| compound | symmetry | theory | electron mass parallel to the a-axis [mₑ] | electron mass parallel to the b-axis [mₑ] | electron effective mass along c [mₑ] |
|---|---|---|---|---|---|
| SrGdCuTe2Se | Cmcm | r2SCAN+rVV10 | 0.29 | 0.76 | 1.4 |